DFT results

Task: estimate the r2SCAN ΔSCF result for a Ga atom (neighbours O at 1.80, 1.83 and 1.90 Å; H at 1.69 Å; nearest metal Zn at 2.87 Å; 1.6 Å from the defect) at an O vacancy holding one H (charge +1; as H on metal; the missing O was bonded to 2 In, 1 Ga and 1 Zn; nearest metals Ga at 1.6 Å, Zn at 2.1 Å, In at 2.4 Å, In at 2.5 Å and Ga at 3.2 Å) in amorphous InGaZnO_x (In/Ga/Zn molar ratio 4/1/1) (remark: not checked against measurements; a learned potential made the glass; without the cell's charged background, about 0.2 eV higher per unit of positive charge).
Answer: Ga 2p core-level binding energy shift relative to the Ga average in the defect-free film 0.05 eV

Task: estimate the r2SCAN ΔSCF result for a Ga atom (with a share of the trapped electrons; neighbours O at 1.90, 1.90 and 1.91 Å; nearest metal In at 2.76 Å; 1.7 Å from the defect) at an O vacancy holding one H (charge -1; as H on metal; the missing O was bonded to 1 In and 2 Ga; nearest metals Ga at 1.7 Å, Ga at 1.9 Å, In at 1.9 Å, In at 3.2 Å and In at 3.3 Å) in In-Ga-O in the amorphous phase (In:Ga at. ratio 2:1) (remark: not checked against measurements; a learned potential made the glass; it may ionize in a larger cell; metals trap two of the electrons, and in HSE06 such forms are almost never as stable as charge +1; without the cell's charged background, about 0.2 eV higher per unit of positive charge).
Answer: Ga 2p core-level binding energy shift relative to the Ga average in the defect-free film -0.56 eV

Q: What does HSE06 ΔSCF on r2SCAN geometries give for the nearest metal to an H on metal at an O vacancy holding two H (charge 0) in In-Ga-O in the amorphous phase (In:Ga at. ratio 1:2) (remark: not checked against measurements; a learned potential made the glass; some sites include a lasting rearrangement of the glass)?
A: The average Ga 2p binding energy shift for 15 sites occupied by Ga, with respect to the Ga average in the defect-free film is -0.24 eV, the lower end of the range of Ga 2p binding-energy shifts ΔEb at 15 Ga sites (zero at the Ga mean of the film without defects) is -0.80 eV, the highest Ga 2p core-level shift among 15 Ga sites, relative to the mean Ga 2p binding energy of the defect-free film is 0.04 eV, the 1σ width of the Ga 2p core-level shift (CLS) distribution for the 15 sites where that species is Ga is 0.22 eV, the mean core-level binding-energy shift ΔEB of Ga 2p (6 sites bonded to 3 O and 1 H, zero at the Ga average of the defect-free film) is -0.18 eV and the mean core-level binding-energy shift ΔEB of Ga 2p (9 sites bonded to 4 O and 1 H, zero at the Ga average of the defect-free film) is -0.29 eV.

Q: What does r2SCAN ΔSCF give for a Ga atom (neighbours O at 1.82, 1.83 and 1.83 Å; H at 1.64 Å; nearest metal Ga at 3.14 Å; 1.64 Å from the defect) at an O vacancy holding two H (charge +2; as one H on metal and a hydroxyl; the missing O was bonded to 1 In and 2 Ga; nearest metals Ga at 1.9 Å, In at 2.1 Å, Ga at 2.5 Å, In at 3.1 Å and Ga at 3.5 Å) in amorphous In-Ga-Zn oxide (In:Ga:Zn = 2:3:1) (remark: not checked against measurements; a learned potential made the glass; without the cell's charged background, about 0.2 eV higher per unit of positive charge)?
A: The Ga 2p core-level binding energy shift relative to the Ga average in the defect-free film is 0.05 eV.

Q: What does HSE06 ΔSCF on r2SCAN geometries give for a Ga atom (neighbours O at 1.91, 1.91, 1.92, 1.95 and 2.01 Å; nearest metal In at 3.08 Å) in amorphous In-Ga-Zn oxide (In:Ga:Zn = 3:2:1) (defect-free, quenched sample 5) (remark: not checked against measurements; a learned potential made the glass)?
A: The Ga 2p core-level binding energy shift relative to the Ga average in the defect-free film is 0.10 eV.

Task: estimate the r2SCAN ΔSCF result for a Ga atom (with a share of the trapped electrons; neighbours O at 1.85, 1.92 and 1.97 Å; nearest metal Zn at 2.44 Å; 1.44 Å from the defect) at an O vacancy with one H 2.4 Å away (charge -1; as H on metal; the missing O was bonded to 3 Ga; the metals nearest to the vacant site are Ga at 1.4 Å, Zn at 2.0 Å, Ga at 2.3 Å, Zn at 3.0 Å and Ga at 3.2 Å) in amorphous In-Ga-Zn oxide (In:Ga:Zn = 1:2:1) (remark: not checked against measurements; a learned potential made the glass; metals trap two of the electrons, and in HSE06 such forms are almost never as stable as charge +1; without the cell's charged background, about 0.2 eV higher per unit of positive charge).
Answer: Ga 2p core-level binding energy shift relative to the Ga average in the defect-free film -0.57 eV

Q: What does LAK ΔSCF on r2SCAN geometries give for a Ga atom (with a share of the trapped electrons; neighbours O at 1.94, 1.96 and 1.98 Å; nearest metal Ga at 2.87 Å; 1.65 Å from the defect) at an O vacancy (charge 0; the missing O was bonded to 3 Ga; nearest metals Ga at 1.6 Å, Ga at 1.7 Å, Ga at 2.1 Å, Zn at 2.8 Å and Ga at 3.0 Å) in Ga-Zn-O in the amorphous phase (Ga:Zn at. ratio 5:1) (remark: not checked against measurements; a learned potential made the glass)?
A: The Ga 2p core-level binding energy shift relative to the Ga average in the defect-free film is -0.75 eV.

Q: What does r2SCAN ΔSCF give for a Re_Ga center in β-Ga2O3 (charge +4, on the Ga site with 4 O at 1.84 to 1.87 Å, atom: Ga with 6 O at 1.90 to 2.33 Å, 3.7 Å from the defect) (remark: such values missed their lab check, which had only other elements)?
A: The Ga 2p core-level shift relative to the same site in the perfect crystal is 1.44 eV, the ΔEB(Ga 2p) relative to the perfect-crystal Ga site average is 1.40 eV, the Ga 2p initial-state CLS vs. the equivalent site in defect-free bulk is 1.49 eV and the screening contribution to the Ga 2p binding-energy shift with respect to the corresponding site in the pristine crystal is -0.05 eV.

Q: What does r2SCAN ΔSCF on HSE06 geometries give for a Ga atom (bonded to 3 N at 1.90 to 1.92 Å and 1 F at 1.98 Å; bonded to the added F; 1.2 Å into the Al0.25Ga0.75N from the interface at the Ga face (0001) of Al0.25Ga0.75N) at an O vacancy with added F (charge +1; 0.8 Å into the amorphous Al2O3 from the interface at the Ga face (0001) of Al0.25Ga0.75N) in a stack of Al2O3 on Al0.25Ga0.75N(0001) (remark: atoms' shifts narrowly missed their lab check; one small model of the interface; the glass has partly ordered)?
A: The ΔBE (Ga 2p, same atom, with defect minus without) is 1.07 eV.

Q: What does r2SCAN ΔSCF give for a Ga atom (with a share of the trapped electrons; neighbours O at 1.91, 1.92 and 1.94 Å; nearest metal In at 2.69 Å; 1.72 Å from the defect) at an O vacancy holding one H (charge -1; as H on metal; the missing O was bonded to 3 In and 1 Ga; nearest metals In at 1.6 Å, Ga at 1.7 Å, In at 2.4 Å, In at 2.4 Å and Ga at 3.6 Å) in In-Ga-O in the amorphous phase (In:Ga at. ratio 1:1) (remark: not checked against measurements; a learned potential made the glass; metals trap two of the electrons, and in HSE06 such forms are almost never as stable as charge +1; without the cell's charged background, about 0.2 eV higher per unit of positive charge)?
A: The Ga 2p core-level binding energy shift relative to the Ga average in the defect-free film is 0.18 eV.

Q: What does r2SCAN ΔSCF give for a Ga atom (neighbours O at 1.84, 1.88, 1.88, 2.00 and 2.08 Å; nearest metal Zn at 2.98 Å) in amorphous InGaZnO_x (In/Ga/Zn molar ratio 5/1/6) (defect-free, melt-quenched sample 5) (remark: not checked against measurements; a learned potential made the glass)?
A: The Ga 2p core-level binding energy shift relative to the Ga average in the defect-free film is -0.35 eV.

Task: estimate the HSE06 ΔSCF on r2SCAN geometries result for a Ga atom (neighbours O at 1.88, 1.89, 1.91 and 2.34 Å; H at 1.58 Å; nearest metal Zn at 2.75 Å; 1.58 Å from the defect) at interstitial H (charge -1; as H on metal; nearest metals Ga at 1.6 Å, Zn at 1.9 Å, Ga at 3.0 Å, Ga at 3.3 Å and Ga at 3.6 Å) in Ga-Zn-O in the amorphous phase (Ga:Zn at. ratio 2:1) (remark: not checked against measurements; a learned potential made the glass; usually not the lowest form at this charge; includes a lasting rearrangement of the glass; without the cell's charged background, about 0.2 eV higher per unit of positive charge).
Answer: Ga 2p core-level binding energy shift relative to the Ga average in the defect-free film -0.01 eV